Computed values

crystal, case, method, remark, result
"slab model of the monoclinic ZrO2 (110) surface (P21/c, free-standing, 8 cation layers)", with 4 adsorbed H2O per face in a 39 Å² surface unit cell, LDA on r2SCAN+rVV10 geometries, not checked against measurements, energy relative to the bulk monoclinic (P21/c) phase and free H2O at 0 K -331.7 meV per cation
free-standing (101) slab of tetragonal (P42/nmc) HfO2 with 5 cation layers, "top and bottom surfaces each with 5 H2O added per 45 Å², Miller indices of the 3.6 × 3.6 × 5.2 Å cell", LDA on r2SCAN+rVV10 geometries, not checked against measurements; it may have no barrier to the lower form; only metastable, energy relative to the bulk monoclinic (P21/c) phase and free H2O at 0 K -186.7 meV per cation
a free-standing (101) film of 8 cation layers cut from tetragonal (P42/nmc) Hf0.5Zr0.5O2, "indexed on a 3.6 × 3.6 × 5.2 Å cell, Hf and Zr in alternate planes, with 4 H2O taken up on each face per 45 Å² cell", r2SCAN on r2SCAN+rVV10 geometries, not checked against measurements, energy relative to the bulk monoclinic (P21/c) phase and free H2O at 0 K 57.7 meV per cation; energy of the crystal that it was cut from relative to the bulk monoclinic (P21/c) phase 114.1 meV per cation